Crystal & Symmetry & System & Theory & Remark & Result \\
\hline
Ag & Fm-3m & free-standing 0.24 nm thick (111) film, 1 atomic layer, 300 K, current along [10-1] & PBEsol on rescaled r²SCAN geometries & not checked against measurements & width-normalised ballistic conductance for a chemical potential shift of -0.2 eV 3.00 G₀/nm; width-normalised ballistic conductance for a chemical potential shift of -0.1 eV 3.04 G₀/nm; width-normalised ballistic conductance for a chemical potential shift of +0.1 eV 3.12 G₀/nm; width-normalised ballistic conductance for a chemical potential shift of +0.2 eV 3.16 G₀/nm \\
cubic rhodium metal (Rh) & Fm$\bar{3}$m, no. 225 & freestanding (100) thin film (t = 0.76 nm), slab of 4 atomic layers, ordered O adlayer (6.9 atoms/nm²) on the top surface, 300 K, transport along [011] & RPBE on rescaled r²SCAN geometries & not checked against measurements & width-normalized ballistic conductance 12.9 G₀/nm; area-normalized ballistic conductance 1.29 ×10¹⁵ S/m²; ballistic conductance per unit area normalised by its bulk value 0.572; conductivity normalised by its bulk value at the same constant τ 0.347 \\
Ir & Fm-3m & free-standing 0.22 nm thick (111) film, 1 atomic layer, 300 K, current along [1-21] & PBEsol on rescaled r²SCAN geometries & not checked against measurements; the relaxation wasn't fully converged & width-normalised ballistic conductance for a chemical potential shift of -0.2 eV 10.8 G₀/nm; width-normalised ballistic conductance for a chemical potential shift of -0.1 eV 10.5 G₀/nm; width-normalised ballistic conductance for a chemical potential shift of +0.1 eV 9.76 G₀/nm; width-normalised ballistic conductance for a chemical potential shift of +0.2 eV 8.59 G₀/nm \\
Pt & Fm-3m & free-standing 2.94 nm thick (100) film, 15 atomic layers, 300 K, current along [001] & RPBE on rescaled PBEsol geometries & not checked against measurements & width-normalized ballistic conductance 63.3 G₀/nm; area-normalized ballistic conductance 1.64 ×10¹⁵ S/m²; ballistic conductance per unit area normalised by its bulk value 0.796; conductivity normalised by its bulk value at the same constant τ 0.632 \\
cubic copper (Cu) & Fm$\bar{3}$m, no. 225 & freestanding (111) thin film (t = 1.86 nm), slab of 9 atomic layers, ordered N adlayer (9 atoms/nm²) on the top surface, 300 K, transport along [10$\bar{1}$] & PBEsol on rescaled r²SCAN geometries & not checked against measurements & width-normalised ballistic conductance for a chemical potential shift of -0.2 eV 18.7 G₀/nm; width-normalised ballistic conductance for a chemical potential shift of -0.1 eV 18.8 G₀/nm; width-normalised ballistic conductance for a chemical potential shift of +0.1 eV 19.1 G₀/nm; width-normalised ballistic conductance for a chemical potential shift of +0.2 eV 18.9 G₀/nm \\
Nb & Im-3m & free-standing 0.5 nm thick (100) film, 3 atomic layers, 300 K, current along [001] & PBEsol on rescaled r²SCAN geometries & not checked against measurements & width-normalised ballistic conductance for a chemical potential shift of -0.2 eV 8.68 G₀/nm; width-normalised ballistic conductance for a chemical potential shift of -0.1 eV 8.32 G₀/nm; width-normalised ballistic conductance for a chemical potential shift of +0.1 eV 5.26 G₀/nm; width-normalised ballistic conductance for a chemical potential shift of +0.2 eV 4.16 G₀/nm \\
orthorhombic iridium monosilicide (IrSi) & Pnma, no. 62 & freestanding (100) thin film (t = 0.83 nm), 9 atomic layers thick, terminated on each side by Si 1.00 Å above the next Ir plane before relaxation, current in the [001] direction at 300 K & r2SCAN & not checked against measurements & width-normalised ballistic conductance for a chemical potential shift of -0.2 eV 6.68 G₀/nm; width-normalised ballistic conductance for a chemical potential shift of -0.1 eV 6.08 G₀/nm; width-normalised ballistic conductance for a chemical potential shift of +0.1 eV 5.99 G₀/nm; width-normalised ballistic conductance for a chemical potential shift of +0.2 eV 5.99 G₀/nm \\
hexagonal molybdenum phosphide (MoP) & P$\bar{6}$m2, no. 187 & freestanding (0001) thin film (t = 0.48 nm), 3 atomic planes, both outermost planes Mo, [1$\bar{1}$00] transport at 300 K & r2SCAN & not checked against measurements & width-normalized ballistic conductance 7.32 G₀/nm; area-normalized ballistic conductance 1.19 ×10¹⁵ S/m²; ballistic conductance per unit area normalised by its bulk value 2.00; conductivity normalised by its bulk value at the same constant τ 1.55 \\
hexagonal ruthenium metal (Ru) & P6$_3$/mmc, no. 194 & freestanding (0001) thin film (t = 1.07 nm), slab of 5 atomic layers, ordered F adlayer (7.9 atoms/nm²) on the top surface, 300 K, transport along [1$\bar{1}$00] & PBEsol on rescaled r²SCAN geometries & not checked against measurements & width-normalised ballistic conductance for a chemical potential shift of -0.2 eV 18.0 G₀/nm; width-normalised ballistic conductance for a chemical potential shift of -0.1 eV 20.3 G₀/nm; width-normalised ballistic conductance for a chemical potential shift of +0.1 eV 21.4 G₀/nm; width-normalised ballistic conductance for a chemical potential shift of +0.2 eV 21.4 G₀/nm \\
cubic nickel disilicide (NiSi$_2$) & Fm$\bar{3}$m, no. 225 & freestanding (100) thin film (t = 1.79 nm), 13 atomic planes, both outermost planes Si, [011] transport at 300 K & RPBE on rescaled r²SCAN geometries & not checked against measurements & width-normalized ballistic conductance 16.1 G₀/nm; area-normalized ballistic conductance 0.682 ×10¹⁵ S/m²; ballistic conductance per unit area normalised by its bulk value 1.14; conductivity normalised by its bulk value at the same constant τ 1.11 \\
cubic cobalt (Co) & Fm$\bar{3}$m, no. 225 & freestanding (100) thin film (t = 1.73 nm), 10 ML, T = 300 K, I ∥ [001] & r²SCAN on rescaled PBEsol geometries & not checked against measurements & width-normalized ballistic conductance 27.3 G₀/nm; area-normalized ballistic conductance 1.21 ×10¹⁵ S/m²; ballistic conductance per unit area normalised by its bulk value 0.958; conductivity normalised by its bulk value at the same constant τ 0.904; percentage of ballistic conductance carried by majority-spin electrons 43 % \\
orthorhombic ruthenium silicide Ru$_2$Si & Pnma, no. 62 & freestanding (001) thin film (t = 0.99 nm), 16 atomic layers thick, terminated on each side by Si 0.24 Å above the next Ru plane before relaxation, current in the [010] direction at 300 K & PBEsol on rescaled r²SCAN geometries & not checked against measurements & width-normalized ballistic conductance 9.13 G₀/nm; area-normalized ballistic conductance 0.720 ×10¹⁵ S/m²; ballistic conductance per unit area normalised by its bulk value 0.959; conductivity normalised by its bulk value at the same constant τ 0.845 \\
cubic cobalt monosilicide (CoSi) & P2$_1$3, no. 198 & freestanding (100) thin film (t = 1.75 nm), at 300 K, transport along the less conducting in-plane <100> axis, 32 atomic layers thick, two Co/Si surfaces each cut 1.32 Å above the adjacent Co/Si layer & RPBE on rescaled r²SCAN geometries & not checked against measurements; functionals differ widely on its moments & width-normalized ballistic conductance 3.98 G₀/nm; area-normalized ballistic conductance 0.173 ×10¹⁵ S/m²; ballistic conductance per unit area normalised by its bulk value 2.30; conductivity normalised by its bulk value at the same constant τ 1.77; percentage of ballistic conductance carried by majority-spin electrons 70 % \\
cubic titanium mononitride (TiN) & Fm$\bar{3}$m, no. 225 & freestanding (100) thin film (t = 0.64 nm), slab of 3 atomic layers, ordered N adlayer (5.6 atoms/nm²) on the top surface, 300 K, transport along [011] & r2SCAN & not checked against measurements; the adsorbed layer is unstable against desorbing as molecules & width-normalised ballistic conductance for a chemical potential shift of -0.2 eV 5.93 G₀/nm; width-normalised ballistic conductance for a chemical potential shift of -0.1 eV 7.08 G₀/nm; width-normalised ballistic conductance for a chemical potential shift of +0.1 eV 7.44 G₀/nm; width-normalised ballistic conductance for a chemical potential shift of +0.2 eV 8.44 G₀/nm \\
hexagonal palladium silicide (Pd$_2$Si) & P$\bar{6}$2m, no. 189 & freestanding (0001) thin film (t = 0.55 nm), film of 3 atomic layers at 300 K, two Pd/Si surface layers, each 1.75 Å from the adjacent Pd/Si layer as cleaved, current flow parallel to [1$\bar{1}$00] & r2SCAN & not checked against measurements & width-normalised ballistic conductance for a chemical potential shift of -0.2 eV 2.67 G₀/nm; width-normalised ballistic conductance for a chemical potential shift of -0.1 eV 3.38 G₀/nm; width-normalised ballistic conductance for a chemical potential shift of +0.1 eV 6.41 G₀/nm; width-normalised ballistic conductance for a chemical potential shift of +0.2 eV 6.12 G₀/nm \\
tetragonal copper dialuminide (CuAl$_2$) & I4/mcm, no. 140 & freestanding (110) thin film (t = 0.57 nm), 5 atomic planes, both surfaces truncated at the Al plane 1.35 Å above the next Al plane, ordered array of 4.9 H adatoms per nm² on the upper surface, current in the [001] direction at 300 K & PBEsol on rescaled r²SCAN geometries & not checked against measurements & width-normalized ballistic conductance 5.37 G₀/nm; area-normalized ballistic conductance 0.735 ×10¹⁵ S/m²; ballistic conductance per unit area normalised by its bulk value 0.643; conductivity normalised by its bulk value at the same constant τ 0.374; ballistic conductance relative to the clean film along the same crystal direction 0.781 \\
cubic tantalum metal (Ta) & Im$\bar{3}$m, no. 229 & freestanding (110) thin film (t = 1.17 nm), 5 ML, T = 300 K, I ∥ [1$\bar{1}$$\bar{1}$] & r2SCAN & not checked against measurements & width-normalized ballistic conductance 18.6 G₀/nm; area-normalized ballistic conductance 1.23 ×10¹⁵ S/m²; ballistic conductance per unit area normalised by its bulk value 0.721; conductivity normalised by its bulk value at the same constant τ 0.571 \\
Mo & Im-3m & free-standing 1.1 nm thick (100) film, 7 atomic layers, with 10.1 H atoms/nm² adsorbed in an ordered layer on the top face, 300 K, current along [011] & r2SCAN & not checked against measurements & width-normalized ballistic conductance 12.2 G₀/nm; area-normalized ballistic conductance 0.856 ×10¹⁵ S/m²; ballistic conductance per unit area normalised by its bulk value 0.744; conductivity normalised by its bulk value at the same constant τ 0.362 \\
orthorhombic titanium monosilicide (TiSi) & Pnma, no. 62 & freestanding (001) thin film (t = 0.75 nm), film of 12 atomic layers at 300 K, two Si/Ti surface layers, each 1.13 Å from the adjacent Si/Ti layer as cleaved, current flow parallel to [100] & PBEsol on rescaled r²SCAN geometries & not checked against measurements & width-normalised ballistic conductance for a chemical potential shift of -0.2 eV 2.85 G₀/nm; width-normalised ballistic conductance for a chemical potential shift of -0.1 eV 3.76 G₀/nm; width-normalised ballistic conductance for a chemical potential shift of +0.1 eV 2.09 G₀/nm; width-normalised ballistic conductance for a chemical potential shift of +0.2 eV 2.47 G₀/nm \\
cubic ruthenium aluminide (RuAl) & Pm$\bar{3}$m, no. 221 & freestanding (100) thin film (t = 0.75 nm), thickness 5 atomic layers, two Al-terminated surfaces, plus an ordered top-side N adlayer, areal density 5.6 at./nm², T = 300 K, I ∥ [011] & PBEsol on rescaled r²SCAN geometries & not checked against measurements & width-normalised ballistic conductance for a chemical potential shift of -0.2 eV 8.52 G₀/nm; width-normalised ballistic conductance for a chemical potential shift of -0.1 eV 7.69 G₀/nm; width-normalised ballistic conductance for a chemical potential shift of +0.1 eV 6.35 G₀/nm; width-normalised ballistic conductance for a chemical potential shift of +0.2 eV 5.39 G₀/nm \\
cubic nickel monoaluminide (NiAl) & Pm$\bar{3}$m, no. 221 & freestanding (110) thin film (t = 1.82 nm), 9 ML, T = 300 K, I ∥ [001] & RPBE on rescaled r²SCAN geometries & not checked against measurements & width-normalised ballistic conductance for a chemical potential shift of -0.2 eV 23.2 G₀/nm; width-normalised ballistic conductance for a chemical potential shift of -0.1 eV 23.0 G₀/nm; width-normalised ballistic conductance for a chemical potential shift of +0.1 eV 21.8 G₀/nm; width-normalised ballistic conductance for a chemical potential shift of +0.2 eV 20.9 G₀/nm \\
orthorhombic titanium disilicide (TiSi$_2$) & Fddd, no. 70 & freestanding (001) thin film (t = 1.07 nm), short axis a, long axis c, 5 layers of atoms, ordered O adsorption on the top surface only, areal density 5.1 at./nm², temperature 300 K, transport direction [100] & PBEsol on rescaled r²SCAN geometries & not checked against measurements & width-normalized ballistic conductance 6.23 G₀/nm; area-normalized ballistic conductance 0.455 ×10¹⁵ S/m²; ballistic conductance per unit area normalised by its bulk value 0.676; conductivity normalised by its bulk value at the same constant τ 0.382 \\
tetragonal niobium arsenide (NbAs) & I4$_1$md, no. 109 & freestanding (001) thin film (t = 1.77 nm), thickness: 12 atomic layers, termination: asymmetric (Nb on top), top-side adsorbate: ordered O at 8.3 atoms/nm², temperature: 300 K, transport axis: in-plane <100> with the lower conductance & RPBE on rescaled r²SCAN geometries & not checked against measurements & width-normalized ballistic conductance 5.04 G₀/nm; area-normalized ballistic conductance 0.219 ×10¹⁵ S/m²; ballistic conductance per unit area normalised by its bulk value 4.10; conductivity normalised by its bulk value at the same constant τ 3.54; ballistic conductance relative to the clean film along the same crystal direction 0.849 \\
MoSi2 & I4/mmm & free-standing 0.59 nm thick (101) film, 6 atomic layers, both faces Si-terminated and cut 0.99 Å above the next Mo layer, with 7.4 H atoms/nm² adsorbed in an ordered layer on the top face, 300 K, current along [1-1-1] & r2SCAN & not checked against measurements & width-normalized ballistic conductance 2.81 G₀/nm; area-normalized ballistic conductance 0.368 ×10¹⁵ S/m²; ballistic conductance per unit area normalised by its bulk value 2.72; conductivity normalised by its bulk value at the same constant τ 1.48; ballistic conductance relative to the clean film along the same crystal direction 0.608 \\